{"formula": "Sr2MnSeO6", "sg": "I4/m", "case": "on the lattice of Sr2MnTeO6", "xc": "EV93", "net magnetic moment μ [Bohr magnetons per atom]": 0.30}
{"formula": "antiperovskite tetracobalt nitride", "case": "ε_biax = +2.4% in the (001) plane, all other strains zero", "xc": "r2SCAN meta-GGA", "net magnetic moment μ [Bohr magnetons per atom]": 1.38}
{"formula": "L12 Fe3Ge", "case": "uniaxial strain ∥ [111]: -3%", "xc": "DFT-LDA", "net magnetic moment μ [Bohr magnetons per atom]": 1.36, "experiment": "unstrained Fe3Ge (cubic L1_2 (ε1), Pm-3m): saturation moment per atom 1.65 μB (0 K)"}
{"formula": "RuCuBi2O6", "sg": "R3, No. 146", "case": "at 4 gigapascals", "xc": "DFT-LDA", "remark": "not the ground state", "net magnetic moment μ [Bohr magnetons per atom]": 0.00}
{"formula": "Co2ZnPb", "sg": "Immm, No. 71", "xc": "r2SCAN meta-GGA", "net magnetic moment μ [Bohr magnetons per atom]": 0.39}
{"formula": "MnAg2AuS4", "sg": "I-42m, No. 121", "case": "ε_biax = +1% in the (001) plane, all other strains zero", "xc": "DFT (PBEsol)", "net magnetic moment μ [Bohr magnetons per atom]": 0.25}
{"formula": "Cs2MoOBr5", "sg": "I4mm, No. 107", "case": "ε_biax = +3% in the (001) plane, all other strains zero", "xc": "HSE06 hybrid DFT", "net magnetic moment μ [Bohr magnetons per atom]": 0.11}
{"formula": "Sr2MnPbTe4", "sg": "P2/m, No. 10", "xc": "PBEsol+SOC", "net magnetic moment μ [Bohr magnetons per atom]": 0.62}
{"formula": "VPd2Pt", "sg": "P4/mmm, No. 123", "case": "ε_biax = -2.4% in the (100) plane, all other strains zero", "xc": "rSCAN", "net magnetic moment μ [Bohr magnetons per atom]": 0.33}
{"formula": "Ru2Co2Ni", "sg": "P2/m, No. 10", "xc": "DFT (PBEsol)", "net magnetic moment μ [Bohr magnetons per atom]": 0.74}
{"formula": "Sr3Fe2PbO9", "sg": "P-3m1, No. 164", "xc": "r2SCAN meta-GGA", "net magnetic moment μ [Bohr magnetons per atom]": 0.53}
{"formula": "RhCo2Al3", "sg": "P4/mmm, No. 123", "xc": "DFT-LDA", "net magnetic moment μ [Bohr magnetons per atom]": 0.00}
{"formula": "VFeF6", "sg": "R-3", "case": "-2% biaxial strain in the (0001) plane", "xc": "r2SCAN meta-GGA", "net magnetic moment μ [Bohr magnetons per atom]": 0.38}
{"formula": "BaCu3O4", "sg": "Cmmm, No. 65", "case": "uniaxial strain ∥ [001]: +3%", "xc": "DFT (PBEsol)", "net magnetic moment μ [Bohr magnetons per atom]": 0.05}
{"formula": "Sc2NbVSi2", "sg": "P-4m2, No. 115", "xc": "optB88-vdW", "remark": "doubtful", "net magnetic moment μ [Bohr magnetons per atom]": 0.12}
{"formula": "Ti2CrN", "sg": "P-3m1", "xc": "AM05", "net magnetic moment μ [Bohr magnetons per atom]": 0.00}